First-principles data

Q: What does r2SCAN give for an atomically thin sheet of HfSSe?
A: The electron affinity is 5.13 eV.

Q: What does r2SCAN+D3(BJ) give for the (11-20) surface of Ga3PAs2 in P3m1 (9.9 Å film)?
A: The electron affinity is 4.23 eV.

Q: What does HSE06 give for GeMg4Si(11-20) surface in R-3m, rhombohedral (11.2 Å film)?
A: The electron affinity is 3.56 eV.

Q: What does revPBE give for a thin (11-20)-oriented layer of AsP (about 9 Å thick)?
A: The electron affinity is 4.64 eV.

Q: What does r2SCAN give for an atomically thin sheet of tetragonal BiLaOS2 (2 layers)?
A: The electron affinity is 4.46 eV.

Q: What does r2SCAN+rVV10 give for Cd2HgSTe2(010) surface in Imm2, orthorhombic (6.7 Å film)?
A: The electron affinity is 4.39 eV.

Task: estimate the LDA result for an atomically thin sheet of Bi3SbTe6 in Pm, monoclinic (1 layer).
Answer: electron affinity 4.56 eV

Task: estimate the r2SCAN+D3(BJ)-ATM result for the (110) surface of ScAlN2 in P4/mmm (19.3 Å film).
Answer: electron affinity 2.33 eV